{"formula": "an O vacancy with added 2 H near the interface of amorphous Al2O3 on amorphous InGaZnO4", "case": "1.2 Å into the amorphous Al2O3 from interface 1", "xc": "HSE06", "remark": "one site in one model; includes a wider rearrangement of the stack; a lower structure may be missing; the passivant doesn't stay bonded at the defect; an unsure charge correction; not checked against measurements", "binding energy relative to 2 separated H interstitials 5.2 Å deep in amorphous Al2O3 (positive for binding), with the Fermi level at the a-InGaZnO4 VBM [eV]": -0.44, "energy gained by binding 2 separate interstitial H atoms from 5.2 Å into a-Al2O3 (positive if bound), EF at the middle of the a-InGaZnO4 band gap [eV]": -0.44}